DFT results

- RuAl (110) on YAlO3 (100): r2SCAN+rVV10 interface spacing 1.70 Å
- NiSb (0001) [P6_3/mmc] on an YAlO3 (110) [Pnma] substrate: r2SCAN+rVV10 with HSE06 band edges (remark: this method failed a lab check: a barrier's change between two metals on one substrate) Schottky barrier to the conduction band 3.29 eV, Schottky barrier to the valence band 4.07 eV
- Cu (111) [Fm-3m] deposited on NaMgAs (001) [P4/nmm]: r2SCAN+rVV10 (remark: this method failed a lab check: work of separation) separation work 0.717 J/m2
- Pd (111) [Fm-3m] on a K2Se3 (110) [Cmc2_1] substrate, coincidence cell 2: r2SCAN+rVV10 with HSE06 band edges (remark: this method failed a lab check: a barrier's change between two metals on one substrate) Schottky barrier to the conduction band 1.00 eV, Schottky barrier to the valence band 0.479 eV
- Ba2ZrO4 (001) [I4/mmm] on a MoSe2 (0001) [P6_3/mmc] substrate: r2SCAN+rVV10 with HSE06 band edges valence-band edge of the film above that of the substrate 0.0852 eV, conduction-band edge of the film above that of the substrate 3.29 eV
- R-3m Tl2O(0001) on Pm-3m BaSnO3(100): r2SCAN+rVV10 with HSE06 band edges valence-band edge of the film above that of the substrate 1.56 eV, conduction-band edge of the film above that of the substrate -0.0657 eV
- P63/mmc YCuO2(10-10) on I4/mmm Ba2HfS4(001): r2SCAN+rVV10 with HSE06 band edges valence-band edge of the film above that of the substrate -0.443 eV, conduction-band edge of the film above that of the substrate 1.86 eV
- Pnnm InS(101) on Pn-3m Cu2O(111): r2SCAN+rVV10 separation work 1.28 J/m2, minimum atom–atom distance between film and substrate 2.17 Å, interface dipole Δ -0.225 eV
- Ti2O (10-10) [P-3m1] deposited on BP (110) [F-43m]: r2SCAN+rVV10 (remark: this method failed a lab check: work of separation) separation work 3.74 J/m2
- YMg (100) [Pm-3m] deposited on Pd2Ge (10-10) [P-62m]: r2SCAN+rVV10 separation work 3.59 J/m2, minimum atom–atom distance between film and substrate 2.74 Å, Φ(film) − Φ(substrate) -1.63 eV
- V3Si (100) [Pm-3n] on a SrSi6N8 (100) [Imm2] substrate: r2SCAN+rVV10 with HSE06 band edges (remark: this method failed a lab check: a barrier's change between two metals on one substrate) Schottky barrier to the conduction band 1.85 eV, Schottky barrier to the valence band 2.59 eV
- Fm-3m KF(100) on I4/mmm Ba2ZrS4(001): r2SCAN+rVV10 separation work 0.359 J/m2, minimum atom–atom distance between film and substrate 2.65 Å, interface dipole Δ -1.53 eV